At the RPBE + transition-state theory with r2SCAN vibrations level, Ni–Al vacancy pair in Ni5Al3 in Cmmm (with the a axis shorter than b) (remark: the same calculation in r2SCAN missed its lab check on diffusion in compounds; a lower path may exist) shows a lg D of the migrating defect in the [100] direction (a axis), D in cm² s⁻¹, 300 °C of -13.6.

According to PBEsol + transition-state theory with r2SCAN vibrations, the Si vacancy in niobium disilicide in P6_222 (remark: the same calculation in r2SCAN missed its lab check on diffusion in compounds) has a lg D of the migrating defect in the [001] direction (c axis), D in cm² s⁻¹, 300 °C of -9.4.